Simulation summary

| formula | system | method | remark | result |
|---|---|---|---|---|
| a free-standing (001) film of 6 cation layers cut from antipolar orthorhombic (Pbca) HfO2 | indexed on a 10.0 × 5.2 × 5.0 Å cell, bare, doped with 2 Y for Hf and 1 O vacancy per 52 Å² cell, dopants in the middle layers | one-shot HSE06 on r2SCAN+rVV10 orbitals and geometries | not checked against measurements; the k-mesh can miss a band edge | ionization energy (IE) on the side with the higher vacuum energy 7.83 eV; surface ionization potential on the side where the vacuum level lies lower 6.64 eV; higher-vacuum-level-side electron affinity 3.02 eV; electron affinity χ at the face with the lower vacuum level 1.84 eV; calculated bandgap (counting any surface states) 4.81 eV |
| unsupported 6-cation-layer ZrO2 (001) slab cleaved from the monoclinic P21/c phase | 2×1 cell, bare, doped with 2 Ga for Zr and 1 O vacancy per 54 Å² cell, dopants in the outermost cation layer | one-shot HSE06 on r2SCAN+rVV10 orbitals and geometries | not checked against measurements; the k-mesh can miss a band edge | IP (surface near the dopants) 8.67 eV; ionisation potential of the surface furthest from the dopants 8.70 eV; depth of the conduction band minimum below the vacuum level of the face near the dopants 3.40 eV; electron affinity (EA) at the face farther from the dopants 3.43 eV; calculated bandgap (counting any surface states) 5.27 eV |
| free-standing ZrO2 slab (parent phase: polar orthorhombic Pca21, orientation: (010), cation layers: 6) | polar axis c, 2×1 cell, bare, doped with 2 Al for Zr and 1 O vacancy per 54 Å² cell, dopants in the second cation layer | one-shot HSE06 on r2SCAN+rVV10 orbitals and geometries | not checked against measurements; the k-mesh can miss a band edge | IP (surface near the dopants) 8.33 eV; ionisation potential of the surface furthest from the dopants 8.77 eV; depth of the conduction band minimum below the vacuum level of the face near the dopants 3.12 eV; electron affinity (EA) at the face farther from the dopants 3.56 eV; calculated bandgap (counting any surface states) 5.21 eV |
| free-standing rutile (P42/mnm) GeO2(110) slab with 4 cation layers | 2×1 cell, with 2 HCl taken up on each face per 36 Å² cell | one-shot HSE06 on r2SCAN+rVV10 orbitals and geometries | not checked against measurements; sensitive to the arrangement of H; the k-mesh can miss a band edge | ionisation potential averaged over the two faces 6.96 eV; average electron affinity (EA) of the top and bottom surfaces 4.83 eV; calculated bandgap (counting any surface states) 2.12 eV |
| slab model of the antipolar orthorhombic Pbca HfO2 (001) surface (free-standing, 6 cation layers) | indexed on a 10.0 × 5.2 × 5.0 Å cell, bare, doped with 2 N for O and 1 O vacancy per 52 Å² cell, dopants in the second cation layer | one-shot HSE06 on r2SCAN+rVV10 orbitals and geometries | not checked against measurements; includes a move of the O vacancy to the surface; the k-mesh can miss a band edge | IP (surface near the dopants) 7.72 eV; ionisation potential of the surface furthest from the dopants 7.84 eV; depth of the conduction band minimum below the vacuum level of the face near the dopants 2.74 eV; electron affinity (EA) at the face farther from the dopants 2.86 eV; calculated bandgap (counting any surface states) 4.98 eV |
| unsupported (0001) nanosheet of 7 cation layers taken from the wurtzite polymorph of ZnO (P6_3mc) | 2×2 cell, with 2 × (OH⁻ added on the positive face and H⁺ added on the negative face), doped with 1 Ca for Zn per 36 Å² cell, dopants in the outermost cation layer at the polarization's positive face | r2SCAN+rVV10 | not checked against measurements; sensitive to the arrangement of H; the k-mesh can miss a band edge | ionization potential of the positively poled surface 4.71 eV; ionization potential of the negatively polarized surface 4.71 eV; χ (P⁺ surface) 3.41 eV; electron affinity (negative polarization face) 3.41 eV; calculated bandgap (counting any surface states) 1.30 eV |
| unsupported ZnO(110) film (NaCl structure, Fm-3m, 10 cation layers) | 2×2 cell, with 3 HF taken up on each face per 51 Å² cell | one-shot HSE06 on r2SCAN+rVV10 orbitals and geometries | this method missed its lab check; sensitive to the arrangement of H; the k-mesh can miss a band edge | ionization energy from the bulk VBM averaged over both surfaces 7.01 eV |
| free-standing (101) slab of tetragonal (P42/nmc) Hf0.5Zr0.5O2 with 6 cation layers | indexed on a 3.6 × 3.6 × 5.2 Å cell, Hf and Zr in alternate planes, bare, doped with 1 Mg for Hf and 1 O vacancy per 45 Å² cell, dopants in the outermost cation layer | r2SCAN+rVV10 | not checked against measurements; the doped film is only metastable; the k-mesh can miss a band edge | IP (surface near the dopants) 6.50 eV; ionisation potential of the surface furthest from the dopants 6.72 eV; depth of the conduction band minimum below the vacuum level of the face near the dopants 2.55 eV; electron affinity (EA) at the face farther from the dopants 2.77 eV; calculated bandgap (counting any surface states) 3.95 eV |
| unsupported 6-cation-layer HfO2 (001) slab cleaved from the monoclinic P21/c phase | 2×1 cell, bare, doped with 2 Lu for Hf and 1 O vacancy per 53 Å² cell, dopants in the middle layers | one-shot HSE06 on r2SCAN+rVV10 orbitals and geometries | not checked against measurements; the k-mesh can miss a band edge; 4f levels left out | ionization energy (IE) on the side with the higher vacuum energy 8.18 eV; surface ionization potential on the side where the vacuum level lies lower 7.99 eV; higher-vacuum-level-side electron affinity 3.31 eV; electron affinity χ at the face with the lower vacuum level 3.13 eV; calculated bandgap (counting any surface states) 4.86 eV |
| a free-standing (101) film of 6 cation layers cut from anatase (I41/amd) TiO2 | 2×1 cell, bare, doped with 2 La for Ti and 1 O vacancy per 39 Å² cell, dopants in the second cation layer | r2SCAN+rVV10 | not checked against measurements; the k-mesh can miss a band edge | IP (surface near the dopants) 7.37 eV; ionisation potential of the surface furthest from the dopants 7.71 eV; depth of the conduction band minimum below the vacuum level of the face near the dopants 4.60 eV; electron affinity (EA) at the face farther from the dopants 4.93 eV; calculated bandgap (counting any surface states) 2.78 eV |
| free-standing Hf0.5Zr0.5O2 slab (parent phase: polar orthorhombic Pca21, orientation: (001), cation layers: 6) | polar axis c, Hf and Zr in alternate planes, 1×2 cell, with 2 × (OH⁻ added on the positive face and H⁺ added on the negative face), doped with 1 La for Hf and 1 F for O per 53 Å² cell, dopants in the middle layers | one-shot HSE06 on r2SCAN+rVV10 orbitals and geometries | not checked against measurements; includes a lasting rearrangement of the host; sensitive to the arrangement of H; the k-mesh can miss a band edge | ionization potential of the positively poled surface 7.55 eV; ionization potential of the negatively polarized surface 6.24 eV; χ (P⁺ surface) 2.67 eV; electron affinity (negative polarization face) 1.36 eV; calculated bandgap (counting any surface states) 4.88 eV |
| free-standing rutile (P42/mnm) TiO2(110) slab with 6 cation layers | 2×1 cell, bare, doped with 1 Zn for Ti and 1 O vacancy per 38 Å² cell, dopants in the second cation layer | one-shot HSE06 on r2SCAN+rVV10 orbitals and geometries | not checked against measurements; the k-mesh can miss a band edge | IP (surface near the dopants) 8.72 eV; ionisation potential of the surface furthest from the dopants 8.25 eV |
| a free-standing (110) film of 8 cation layers cut from cubic (fluorite, Fm-3m) CeO2 | at +2% biaxial strain, bare | one-shot HSE06 on r2SCAN+rVV10 orbitals and geometries | not checked against measurements; the k-mesh can miss a band edge | ionisation potential averaged over the two faces 5.74 eV |
| free-standing ZrO2 slab (parent phase: polar orthorhombic Pca21, orientation: (001), cation layers: 6) | polar axis c, 1×2 cell, with 2 × (OH⁻ added on the positive face and H⁺ added on the negative face), doped with 2 Sc for Zr and 1 O vacancy per 53 Å² cell, dopants in the middle layers | r2SCAN+rVV10 | not checked against measurements; the doped film is only metastable; includes a lasting rearrangement of the host; sensitive to the arrangement of H; the k-mesh can miss a band edge | ionization potential of the positively poled surface 6.61 eV; ionization potential of the negatively polarized surface 7.07 eV; χ (P⁺ surface) 2.60 eV; electron affinity (negative polarization face) 3.06 eV; calculated bandgap (counting any surface states) 4.00 eV |
| unsupported (0001) nanosheet of 7 cation layers taken from the wurtzite polymorph of AlN (P6_3mc) | 2×2 cell, with 3 × (OH⁻ added on the positive face and H⁺ added on the negative face), doped with 1 Y for Al per 33 Å² cell, dopants in the outermost cation layer at the polarization's negative face | one-shot HSE06 on r2SCAN+rVV10 orbitals and geometries | not checked against measurements; includes a lasting rearrangement of the host; sensitive to the arrangement of H; the k-mesh can miss a band edge | ionization potential of the positively poled surface 6.02 eV; ionization potential of the negatively polarized surface 2.16 eV; χ (P⁺ surface) 4.86 eV; electron affinity (negative polarization face) 1.00 eV; calculated bandgap (counting any surface states) 1.16 eV |
| unsupported 8-cation-layer Hf0.5Zr0.5O2 (011) slab cleaved from the monoclinic P21/c phase | Hf and Zr in alternate planes, with 3 NH3 taken up on each face per 38 Å² cell | one-shot HSE06 on r2SCAN+rVV10 orbitals and geometries | this method missed its lab check; sensitive to the arrangement of H; the k-mesh can miss a band edge | depth of the bulk valence band maximum below the higher of the two surface vacuum levels 5.18 eV; bulk-referenced IP of the surface with the lower vacuum energy 5.12 eV |
| free-standing rutile (P42/mnm) GeO2(110) slab with 6 cation layers | 2×1 cell, bare, doped with 1 Hf for Ge per 36 Å² cell, dopants in the outermost cation layer | r2SCAN+rVV10 | not checked against measurements; the k-mesh can miss a band edge | IP (surface near the dopants) 7.87 eV; ionisation potential of the surface furthest from the dopants 8.11 eV; depth of the conduction band minimum below the vacuum level of the face near the dopants 5.85 eV; electron affinity (EA) at the face farther from the dopants 6.09 eV; calculated bandgap (counting any surface states) 2.02 eV |
| free-standing rutile (P42/mnm) TiO2(001) slab with 10 cation layers | 2×2 cell, with 3 × (O added as a peroxide) on each face per 84 Å² cell | r2SCAN+rVV10 | the same calculation in HSE06 missed its lab check; the k-mesh can miss a band edge | ionization energy from the bulk VBM averaged over both surfaces 7.05 eV |
| unsupported 6-cation-layer ZrO2 (-111) slab cleaved from the monoclinic P21/c phase | 2×1 cell, bare, doped with 1 Si for Zr per 89 Å² cell, dopants in the second cation layer | r2SCAN+rVV10 | not checked against measurements; the k-mesh can miss a band edge | IP (surface near the dopants) 6.79 eV; ionisation potential of the surface furthest from the dopants 6.85 eV; depth of the conduction band minimum below the vacuum level of the face near the dopants 2.89 eV; electron affinity (EA) at the face farther from the dopants 2.95 eV; calculated bandgap (counting any surface states) 3.90 eV |
| free-standing (101) slab of tetragonal (P42/nmc) ZrO2 with 6 cation layers | indexed on a 3.6 × 3.6 × 5.2 Å cell, bare, doped with 2 Dy for Zr and 1 O vacancy per 45 Å² cell, dopants in the second cation layer | r2SCAN+rVV10 | not checked against measurements; the k-mesh can miss a band edge; 4f levels left out | IP (surface near the dopants) 6.12 eV; ionisation potential of the surface furthest from the dopants 7.14 eV; depth of the conduction band minimum below the vacuum level of the face near the dopants 1.97 eV; electron affinity (EA) at the face farther from the dopants 3.00 eV; calculated bandgap (counting any surface states) 4.14 eV |
| free-standing ZrO2 slab (parent phase: polar orthorhombic Pca21, orientation: (111), cation layers: 6) | polar axis c, 1×2 cell, with 2 × (OH⁻ added on the positive face and H⁺ added on the negative face), doped with 2 La for Zr and 1 O vacancy per 92 Å² cell, dopants in the outermost cation layer at the polarization's positive face | one-shot HSE06 on r2SCAN+rVV10 orbitals and geometries | not checked against measurements; sensitive to the arrangement of H; the k-mesh can miss a band edge | ionization potential of the positively poled surface 7.14 eV; ionization potential of the negatively polarized surface 7.05 eV; χ (P⁺ surface) 1.63 eV; electron affinity (negative polarization face) 1.54 eV; calculated bandgap (counting any surface states) 5.51 eV |
| free-standing ZrO2 slab (parent phase: polar orthorhombic Pca21, orientation: (111), cation layers: 5) | polar axis c, with 1 × (3 O replaced by 2 N) on each face per 46 Å² cell | one-shot HSE06 on r2SCAN+rVV10 orbitals and geometries | this method missed its lab check; the k-mesh can miss a band edge | IE from the bulk valence band edge (P⁺ face) 6.73 eV |
| unsupported 6-cation-layer ZrO2 (001) slab cleaved from the monoclinic P21/c phase | 2×1 cell, bare, doped with 2 Y for Zr and 1 O vacancy per 54 Å² cell, dopants in the second cation layer | r2SCAN+rVV10 | not checked against measurements; includes a lasting rearrangement of the host; the k-mesh can miss a band edge | IP (surface near the dopants) 7.54 eV; ionisation potential of the surface furthest from the dopants 8.11 eV; depth of the conduction band minimum below the vacuum level of the face near the dopants 3.33 eV; electron affinity (EA) at the face farther from the dopants 3.90 eV; calculated bandgap (counting any surface states) 4.21 eV |
| unsupported 6-cation-layer Hf0.5Zr0.5O2 (-111) slab cleaved from the monoclinic P21/c phase | Hf and Zr in alternate planes, with 2 H2O taken up on each face, doped with 2 Y for Hf and 1 O vacancy per 44 Å² cell, dopants in the second cation layer at the face with the higher vacuum level before doping | r2SCAN+rVV10 | not checked against measurements; sensitive to the arrangement of H; the k-mesh can miss a band edge | IE at the face with the higher vacuum level in the undoped film 6.43 eV; IE on the side of the slab with the lower vacuum level before doping 6.53 eV; χ, face with the higher vacuum level pre-doping 2.13 eV; EA of the face with the lower vacuum level before doping 2.23 eV; calculated bandgap (counting any surface states) 4.30 eV |
| unsupported (10-10) nanosheet of 6 cation layers taken from the wurtzite polymorph of ZnO (P6_3mc) | 2×1 cell, bare, doped with 1 Mg for Zn per 34 Å² cell, dopants in the middle layers | one-shot HSE06 on r2SCAN+rVV10 orbitals and geometries | not checked against measurements; the k-mesh can miss a band edge | ionisation potential averaged over the two faces 7.00 eV; average electron affinity (EA) of the top and bottom surfaces 4.46 eV; calculated bandgap (counting any surface states) 2.53 eV |
| unsupported 6-cation-layer ZrO2 (-111) slab cleaved from the monoclinic P21/c phase | with 2 H2O taken up on each face, doped with 1 Sr for Zr and 1 O vacancy per 44 Å² cell, dopants in the second cation layer | one-shot HSE06 on r2SCAN+rVV10 orbitals and geometries | not checked against measurements; sensitive to the arrangement of H; the k-mesh can miss a band edge | IP (surface near the dopants) 6.76 eV; ionisation potential of the surface furthest from the dopants 7.38 eV; depth of the conduction band minimum below the vacuum level of the face near the dopants 1.69 eV; electron affinity (EA) at the face farther from the dopants 2.30 eV; calculated bandgap (counting any surface states) 5.07 eV |
| free-standing HfO2 slab (parent phase: polar orthorhombic Pca21, orientation: (100), cation layers: 6) | polar axis c, 1×2 cell, bare, doped with 2 Sm for Hf and 1 O vacancy per 51 Å² cell, dopants in the outermost cation layer | one-shot HSE06 on r2SCAN+rVV10 orbitals and geometries | not checked against measurements; the doped film is only metastable; the k-mesh can miss a band edge; 4f levels left out | IP (surface near the dopants) 7.00 eV; ionisation potential of the surface furthest from the dopants 8.45 eV; depth of the conduction band minimum below the vacuum level of the face near the dopants 1.91 eV; electron affinity (EA) at the face farther from the dopants 3.36 eV; calculated bandgap (counting any surface states) 5.09 eV |
| slab model of the antipolar orthorhombic Pbca Hf0.5Zr0.5O2 (001) surface (free-standing, 6 cation layers) | indexed on a 10.0 × 5.2 × 5.1 Å cell, Hf and Zr in alternate planes, bare, doped with 1 Sr for Hf and 1 O vacancy per 53 Å² cell, dopants in the second cation layer | one-shot HSE06 on r2SCAN+rVV10 orbitals and geometries | not checked against measurements; includes a lasting rearrangement of the host; the k-mesh can miss a band edge | IP (surface near the dopants) 9.19 eV; ionisation potential of the surface furthest from the dopants 7.15 eV; depth of the conduction band minimum below the vacuum level of the face near the dopants 4.76 eV; electron affinity (EA) at the face farther from the dopants 2.72 eV; calculated bandgap (counting any surface states) 4.43 eV |
| a free-standing (010) film of 7 cation layers cut from θ (C2/m) Al2O3 | indexed on a 11.8 × 2.9 × 5.6 Å cell, bare | r2SCAN+rVV10 | not checked against measurements; the k-mesh can miss a band edge | ionisation potential averaged over the two faces 7.29 eV; average electron affinity (EA) of the top and bottom surfaces 3.66 eV |
| unsupported 6-cation-layer Hf0.5Zr0.5O2 (-111) slab cleaved from the monoclinic P21/c phase | Hf and Zr in alternate planes, with 2 H2O taken up on each face, doped with 2 Gd for Hf and 1 O vacancy per 44 Å² cell, dopants in the outermost cation layer at the face with the higher vacuum level before doping | r2SCAN+rVV10 | not checked against measurements; sensitive to the arrangement of H; the k-mesh can miss a band edge; 4f levels left out | IE at the face with the higher vacuum level in the undoped film 5.10 eV; IE on the side of the slab with the lower vacuum level before doping 6.58 eV; χ, face with the higher vacuum level pre-doping 0.79 eV; EA of the face with the lower vacuum level before doping 2.26 eV; calculated bandgap (counting any surface states) 4.32 eV |
| unsupported 6-cation-layer HfO2 (111) slab cleaved from the monoclinic P21/c phase | bare, doped with 2 Al for Hf and 1 O vacancy per 49 Å² cell, dopants in the second cation layer | r2SCAN+rVV10 | not checked against measurements; the k-mesh can miss a band edge | IP (surface near the dopants) 7.00 eV; ionisation potential of the surface furthest from the dopants 7.18 eV; depth of the conduction band minimum below the vacuum level of the face near the dopants 2.50 eV; electron affinity (EA) at the face farther from the dopants 2.69 eV; calculated bandgap (counting any surface states) 4.49 eV |
| a free-standing (001) film of 6 cation layers cut from polar orthorhombic (Pca21) Hf0.5Zr0.5O2 | polar axis c, Hf and Zr in alternate planes, 1×2 cell, with 2 × (OH⁻ added on the positive face and H⁺ added on the negative face), doped with 2 Nd for Hf and 1 O vacancy per 53 Å² cell, dopants in the outermost cation layer at the polarization's positive face | one-shot HSE06 on r2SCAN+rVV10 orbitals and geometries | not checked against measurements; includes a lasting rearrangement of the host; sensitive to the arrangement of H; the k-mesh can miss a band edge; 4f levels left out | ionization potential of the positively poled surface 6.87 eV; ionization potential of the negatively polarized surface 6.25 eV; χ (P⁺ surface) 1.94 eV; electron affinity (negative polarization face) 1.32 eV; calculated bandgap (counting any surface states) 4.93 eV |